First-principles data

[DFT (r2SCAN)] Ru in place of Si at the (113) twin boundary in C54-phase TiSi2, 1.4 solute atoms per nm², with a the shortest axis and c the longest (remark: the solute changed the boundary's structure): closest Ru-Si approach = 2.35 Å, closest Ru-Ti approach = 2.58 Å, Bader-analysis charge state of the ruthenium solute (negative = electrons gained) = -1.53 e, normal expansion relative to the clean grain boundary = -0.02 Å